Simulation summary

Crystal & System & Theory & Result \\
\hline
gaseous PO(OH)2⁺ & singlet, cation of: dihydroxooxophosphorus & ωB97X-D3(BJ) & Hirshfeld charge on the P atom 0.84 e; Hirshfeld charge on the lone O on the central P -0.21 e; Hirshfeld charge on each hydroxo ligand 0.18 e \\
gaseous PH(SiH3)⁺ & singlet, rearranged, cation of: hydrido(silyl)phosphorus & ωB97X-D3(BJ) & Hirshfeld charge on the P atom 0.18 e \\
gaseous PF2⁻ & singlet, anion of: phosphorus difluoride & ωB97X-D3(BJ) & Hirshfeld charge on the P atom -0.46 e; Hirshfeld charge on each F atom -0.27 e \\
gaseous P(tBu)Cl2⁻ & doublet, anion of: (tert-butyl)dichlorophosphine & ωB97X-D3(BJ) & Hirshfeld charge on the P atom 0.04 e; Hirshfeld charge on the tert-butyl ligand -0.28 e; least positive Hirshfeld charge on one Cl atom -0.39 e; most positive Hirshfeld charge on one Cl atom -0.37 e; Hirshfeld spin population on the P atom 0.68; Hirshfeld spin population on the tert-butyl ligand 0.09 \\
gaseous PCl4⁻ & singlet, anion of: phosphorus tetrachloride & ωB97X-D3(BJ) & Hirshfeld charge on the P atom 0.17 e; least positive Hirshfeld charge on one Cl atom -0.43 e; most positive Hirshfeld charge on one Cl atom -0.16 e \\
gaseous POI2⁻ & singlet, anion of: diiodooxophosphorus & ωB97X-D3(BJ) & Hirshfeld charge on the P atom 0.15 e; Hirshfeld charge on the O atom -0.42 e; Hirshfeld charge on each I atom -0.37 e \\
gaseous PH(SiH3)⁻ & singlet, anion of: hydrido(silyl)phosphorus & ωB97X-D3(BJ) & Hirshfeld charge on the P atom -0.59 e; Hirshfeld charge on the lone H on the central P -0.06 e; Hirshfeld charge on the silyl ligand -0.34 e \\
gaseous PO2Br⁻ & doublet, anion of: bromodioxophosphorus & ωB97X-D3(BJ) & Hirshfeld charge on the P atom 0.23 e; Hirshfeld charge on each O atom -0.45 e; Hirshfeld charge on the Br atom -0.34 e; Hirshfeld spin population on the P atom 0.49; Hirshfeld spin population on each O atom 0.15; Hirshfeld spin population on the Br atom 0.21 \\
gaseous PF3⁺ & doublet, cation of: phosphorus trifluoride & ωB97X-D3(BJ) & Hirshfeld charge on the P atom 0.89 e; Hirshfeld charge on each F atom 0.04 e; Hirshfeld spin population on the P atom 0.69; Hirshfeld spin population on each F atom 0.10 \\
gaseous POCl3 & name: phosphoryl chloride & ωB97X-D3(BJ) & Hirshfeld charge on the P atom 0.39 e; Hirshfeld charge on the O atom -0.36 e; Hirshfeld charge on each Cl atom -0.01 e \\
gaseous PF5⁺ & doublet, in loosely held pieces, cation of: phosphorus pentafluoride & ωB97X-D3(BJ) & Hirshfeld charge on the P atom 0.84 e; least positive Hirshfeld charge on one F atom 0.03 e; most positive Hirshfeld charge on one F atom 0.05 e; Hirshfeld spin population on the P atom 0.00; lowest Hirshfeld spin population on one F atom 0.00; highest Hirshfeld spin population on one F atom 1 \\
gaseous PCl2(OSiMe3)⁻ & doublet, anion of: dichloro(trimethylsiloxy)phosphine & ωB97X-D3(BJ) & Hirshfeld charge on the P atom 0.14 e; least positive Hirshfeld charge on one Cl atom -0.44 e; most positive Hirshfeld charge on one Cl atom -0.43 e; Hirshfeld charge on the trimethylsiloxo ligand -0.28 e; Hirshfeld spin population on the P atom 0.75; Hirshfeld spin population on each Cl atom 0.06 \\